When cyclo[C(CH<sub>2</sub>CH<sub>3</sub>)CH<sub>2</sub>CH<sub>2</sub>CH<sub>2</sub>CH<sub>2</sub>]* on Al/Ir-terminated IrAl(110) is calculated with rev-vdW-DF2, the q<sub>ads</sub> (Bader) is -0.19 e, the Δφ on adsorption at 1.02 nm² per adsorbate is -0.70 eV and the maximum harmonic vibrational wavenumber of the adsorbate is 3013 cm^-1.